Simulation summary

We ran HSE06 (partly with r2SCAN force constants) + T-matrix and Boltzmann transport on a Zn substitutional on Cd in sphalerite-type CdTe (neutral, defect concentration 1 × 10²⁰ cm⁻³) (remark: the same calculation in r2SCAN missed its lab check; a lower structure may have been missed; this charge state may not be the stable one) and found that its reduction in lattice thermal conductivity at 300 K is 7.8 % and its additional thermal resistivity at 300 K is 13 m K/kW.

When vanadium in an interstitial position in c-Si (q = +2, S = 3/2, without phonon–carrier scattering, n_def = 1×10²⁰ cm⁻³) is calculated with r2SCAN + T-matrix and Boltzmann transport (remark: this method missed its lab check on dopants that give free carriers; leaves out scattering by the defect's spin or reorientation), the reduction in lattice thermal conductivity at 300 K is 41 % and the additional thermal resistivity at 300 K is 4.2 m K/kW.

We ran HSE06 (partly with r2SCAN force constants) + T-matrix and Boltzmann transport on an I substitutional on C in 4H-SiC (space group P6₃mc, #186) (4H, hexagonal carbon site, +3 charge state, defect density 1e20 cm⁻³, electron-phonon scattering neglected, isotropic average) (remark: the same calculation in r2SCAN missed its lab check on dopants that give free carriers; the defect's scattering is probably a little low; from a small supercell, whose images affect the defect strongly) and found that its reduction in lattice thermal conductivity at 300 K is 70 % and its additional thermal resistivity at 300 K is 4.9 m K/kW.

We ran r2SCAN + T-matrix and Boltzmann transport on an Al substitutional on Ga in rhombohedral Ga1 In1 O4 Zn1 (space group R3m, #160) (ordered structure, neutral defects, concentration 1 × 10²⁰ cm⁻³, directionally averaged) (remark: this method missed its lab check; the real, disordered material conducts heat much less well; probably a little high, from the phonon mesh) and found that its reduction in lattice thermal conductivity at 300 K is 3.1 % and its additional thermal resistivity at 300 K is 1.3 m K/kW.

When Si in an interstitial position in cubic C (space group Fd3̄m, #227) (defect conc. 1E20/cm³, zero charge, 2 unpaired e⁻) is calculated with PBEsol (partly with r2SCAN force constants) + T-matrix and Boltzmann transport (remark: the same calculation in r2SCAN missed its lab check; leaves out scattering by the defect's spin or reorientation; from a small supercell, whose images affect the defect strongly), the reduction in lattice thermal conductivity at 300 K is 75 % and the additional thermal resistivity at 300 K is 1.3 m K/kW.

We ran r2SCAN + T-matrix and Boltzmann transport on B on Si's site in zinc-blende GeSi (space group F-43m) (ordered model, charge -1, no free-carrier scattering, 1e20 defects/cm³) (remark: this method missed its lab check on dopants that give free carriers; the real, disordered material conducts heat much less well) and found that its reduction in lattice thermal conductivity at 300 K is 20 % and its additional thermal resistivity at 300 K is 2.0 m K/kW.

We ran PBEsol (partly with r2SCAN force constants) + T-matrix and Boltzmann transport on a Ru substitutional on Al in alpha-Al₂O₃ (space group R3̄c, #167) (q = -1, defect density 1×10²⁰ cm⁻³, without phonon-carrier scattering, orientational average) (remark: the same calculation in r2SCAN missed its lab check on dopants that give free carriers; the defect's scattering is probably a little low) and found that its reduction in lattice thermal conductivity at 300 K is 25 % and its additional thermal resistivity at 300 K is 9.1 m K/kW.

When a C substitutional on Al in cubic Al1 Sb1 (space group F4̄3m, #216) (charge state +1, free-carrier scattering neglected, defect concentration 1 × 10²⁰ cm⁻³) is calculated with r2SCAN + T-matrix and Boltzmann transport (remark: this method missed its lab check on dopants that give free carriers; the defect's scattering is probably a little low), the reduction in lattice thermal conductivity at 300 K is 50 % and the additional thermal resistivity at 300 K is 16 m K/kW.

We ran HSE06 (partly with r2SCAN force constants) + T-matrix and Boltzmann transport on As in an interstitial position in cubic BP (charge state -1, free-carrier scattering neglected, defect concentration 1 × 10²⁰ cm⁻³) (remark: the same calculation in r2SCAN missed its lab check on dopants that give free carriers; from a small supercell, whose images affect the defect strongly) and found that its reduction in lattice thermal conductivity at 300 K is 74 % and its additional thermal resistivity at 300 K is 5.3 m K/kW.

When a vanadium substitutional on In in bixbyite In₂O₃ (In(C2) site, q = +2, without phonon-carrier scattering, n_def = 1e20 cm⁻³) is calculated with r2SCAN + T-matrix and Boltzmann transport (remark: this method missed its lab check on dopants that give free carriers; the defect's scattering is probably a little low), the reduction in lattice thermal conductivity at 300 K is 16 % and the additional thermal resistivity at 300 K is 14 m K/kW.

When a Ba substitutional on Al in wurtzite AlN (q = -1, defect density 1×10²⁰ cm⁻³, without phonon-carrier scattering, orientational average) is calculated with r2SCAN + T-matrix and Boltzmann transport (remark: this method missed its lab check on dopants that give free carriers; the defect's scattering is probably a little low), the reduction in lattice thermal conductivity at 300 K is 71 % and the additional thermal resistivity at 300 K is 7.1 m K/kW.

When the Ga vacancy in cubic GaAs (charge state -3, free-carrier scattering neglected, defect concentration 1 × 10²⁰ cm⁻³) is calculated with r2SCAN + T-matrix and Boltzmann transport (remark: this method missed its lab check on dopants that give free carriers; the defect's scattering is probably a little low; the change in the bonds probably reaches beyond the atoms calculated; a lower structure may have been missed; this charge state may not be the stable one), the reduction in lattice thermal conductivity at 300 K is 56 % and the additional thermal resistivity at 300 K is 30 m K/kW.

We ran r2SCAN + T-matrix and Boltzmann transport on a C substitutional on Al in zinc-blende AlAs (space group F4̄3m, #216) (charge state -1, free-carrier scattering neglected, defect concentration 1 × 10²⁰ cm⁻³) (remark: this method missed its lab check on dopants that give free carriers; the defect's scattering is probably a little low) and found that its reduction in lattice thermal conductivity at 300 K is 59 % and its additional thermal resistivity at 300 K is 15 m K/kW.

When a Si substitutional on P in zinc-blende AlP (space group F4̄3m, #216) (charge state -1, free-carrier scattering neglected, defect concentration 1 × 10²⁰ cm⁻³) is calculated with r2SCAN + T-matrix and Boltzmann transport (remark: this method missed its lab check on dopants that give free carriers; the defect's scattering is probably a little low; the change in the bonds probably reaches beyond the atoms calculated), the reduction in lattice thermal conductivity at 300 K is 14 % and the additional thermal resistivity at 300 K is 1.6 m K/kW.

When N on O's site in monoclinic HfO2 (space group P21/c) (threefold O site, charge -1, no free-carrier scattering, 1e20 defects/cm³, averaged over directions) is calculated with PBEsol (partly with r2SCAN force constants) + T-matrix and Boltzmann transport (remark: the same calculation in r2SCAN missed its lab check on dopants that give free carriers; the defect's scattering is probably a little low; the host's anharmonic force constants fit less well than usual), the reduction in lattice thermal conductivity at 300 K is 2.8 % and the additional thermal resistivity at 300 K is 2.2 m K/kW.

We ran r2SCAN + T-matrix and Boltzmann transport on a Si substitutional on In in zinc-blende InP (space group F4̄3m, #216) (charge state +1, free-carrier scattering neglected, defect concentration 1 × 10²⁰ cm⁻³) (remark: this method missed its lab check on dopants that give free carriers; the defect's scattering is probably a little low) and found that its reduction in lattice thermal conductivity at 300 K is 53 % and its additional thermal resistivity at 300 K is 17 m K/kW.

When H on O's site in MgO (space group Fm-3m) (charge +1, no free-carrier scattering, 1e20 defects/cm³) is calculated with PBEsol (partly with r2SCAN force constants) + T-matrix and Boltzmann transport (remark: the same calculation in r2SCAN missed its lab check on dopants that give free carriers; the defect's scattering is probably a little low), the reduction in lattice thermal conductivity at 300 K is 10 % and the additional thermal resistivity at 300 K is 2.1 m K/kW.

We ran PBEsol (partly with r2SCAN force constants) + T-matrix and Boltzmann transport on a B substitutional on Ga in zinc-blende GaP (neutral, defect concentration 1 × 10²⁰ cm⁻³) (remark: the same calculation in r2SCAN missed its lab check) and found that its reduction in lattice thermal conductivity at 300 K is 44 % and its additional thermal resistivity at 300 K is 8.1 m K/kW.

When Mg in an interstitial position in wurtzite GaN (space group P6₃mc, #186) (q = +2, defect density 1×10²⁰ cm⁻³, without phonon-carrier scattering, orientational average) is calculated with PBEsol (partly with r2SCAN force constants) + T-matrix and Boltzmann transport (remark: the same calculation in r2SCAN missed its lab check on dopants that give free carriers; the defect's scattering is probably a little low), the reduction in lattice thermal conductivity at 300 K is 49 % and the additional thermal resistivity at 300 K is 4.2 m K/kW.

When a Mg substitutional on Si in β-Si₃N₄ (space group P6₃/m, #176) (q = -2, defect density 1×10²⁰ cm⁻³, without phonon-carrier scattering, orientational average) is calculated with HSE06 (partly with r2SCAN force constants) + T-matrix and Boltzmann transport (remark: the same calculation in r2SCAN missed its lab check on dopants that give free carriers; the defect's scattering is probably a little low; this method makes the pure crystal's conductivity far too high; a defect's relative effect may be much too large), the reduction in lattice thermal conductivity at 300 K is 48 %.

When an As substitutional on Ge in rutile GeO₂ (space group P4₂/mnm, #136) (q = +1, defect density 1×10²⁰ cm⁻³, without phonon-carrier scattering, orientational average) is calculated with r2SCAN + T-matrix and Boltzmann transport (remark: this method missed its lab check on dopants that give free carriers; the defect's scattering is probably a little low; the change in the bonds probably reaches beyond the atoms calculated), the reduction in lattice thermal conductivity at 300 K is 3.7 % and the additional thermal resistivity at 300 K is 0.73 m K/kW.

When interstitial F in zinc-blende InAs (space group F-43m) (charge -1, no free-carrier scattering, 1e20 defects/cm³) is calculated with PBEsol (partly with r2SCAN force constants) + T-matrix and Boltzmann transport (remark: the same calculation in r2SCAN missed its lab check on dopants that give free carriers; the defect's scattering is probably a little low; the host's gap nearly or wholly closes in this functional), the reduction in lattice thermal conductivity at 300 K is 28 % and the additional thermal resistivity at 300 K is 19 m K/kW.

We ran r2SCAN + T-matrix and Boltzmann transport on the Ga vacancy in monoclinic Ga₂O₃ (Ga tetrahedral site, q = -3, defect density 1e20 cm⁻³, without phonon–carrier scattering, orientation-averaged) (remark: this method missed its lab check on dopants that give free carriers; the defect's scattering is probably a little low; the change in the bonds probably reaches beyond the atoms calculated; probably a little high, from the phonon mesh; a lower structure may have been missed; this charge state may not be the stable one) and found that its reduction in lattice thermal conductivity at 300 K is 28 % and its additional thermal resistivity at 300 K is 21 m K/kW.